DFT results

| formula | symmetry | case | theory | remark | result |
|---|---|---|---|---|---|
| Ti3Pd3Ge2Si | P-62m, #189 | - | r2SCAN | doubtful: the average over energy may be far from the value at the Fermi level itself, and can even change the other way | mean density of states in a window of roughly ±0.4 eV centred on EF 0.589 states/eV per atom |
| Ir3Ru | Fmmm, #69 | - | N12 | - | mean density of states in a window of roughly ±0.4 eV centred on EF 0.984 states/eV per atom |
| ZrPt3Se5Te3 | P3m1, #156 | - | BEEF-vdW | - | mean density of states in a window of roughly ±0.4 eV centred on EF 0.353 states/eV per atom |
| Co5Ni2Ga | Amm2 | Pb substituting for Ga, 1 in 4 | r²SCAN+rVV10 | - | mean density of states in a window of roughly ±0.4 eV centred on EF 0.807 states/eV per atom; near-EF spin polarization -60.66 %; highest spin magnetic moment among all atomic sites 1.998 μ_B |
| Ti3Ag4 | I4/mmm | - | PBEsol | - | mean density of states in a window of roughly ±0.4 eV centred on EF 0.662 states/eV per atom; near-EF spin polarization 6.99 %; highest spin magnetic moment among all atomic sites 0.450 μ_B |
| Au3Cu7 | P-1, #2 | - | r²SCAN+SOC | - | mean density of states in a window of roughly ±0.4 eV centred on EF 0.278 states/eV per atom |
| Zr2Pt3Se10 | P-3m1, #164 | neutral Se_Pt (site 2 of 2), 45-atom simulation cell | r2SCAN | - | mean density of states in a window of roughly ±0.4 eV centred on EF 0.154 states/eV per atom |
| Ta11Nb | Cmmm | - | HSE06 | - | mean density of states in a window of roughly ±0.4 eV centred on EF 1.081 states/eV per atom |
| AlB2-type magnesium diboride | - | Re_Mg, substituted fraction x = 1/24 | r²SCAN+SOC | - | mean density of states in a window of roughly ±0.4 eV centred on EF 0.209 states/eV per atom |
| Zr2Zn3 | P4/mbm, #127 | neutral V_Zr, 30-atom simulation cell | r²SCAN+SOC | - | mean density of states in a window of roughly ±0.4 eV centred on EF 0.613 states/eV per atom |
| Hf2TaNbCr2N6 | C2, #5 | - | HISS | - | mean density of states in a window of roughly ±0.4 eV centred on EF 0.155 states/eV per atom; near-EF spin polarization 51.54 %; highest spin magnetic moment among all atomic sites 3.239 μ_B |
| LaHf2Ir2 | I4/mmm, #139 | Pt_Ir, Pt doping level: 5.56% | PBEsol | - | mean density of states in a window of roughly ±0.4 eV centred on EF 0.777 states/eV per atom |